Simulation summary

| formula | symmetry | method | result |
|---|---|---|---|
| CaK2O6P2 | C2/m | HSE | calculated band gap 6.6 eV |
| Mg4TeSe3 | R3m | r²SCAN+rVV10 | net magnetic moment 0.0 μB per atom |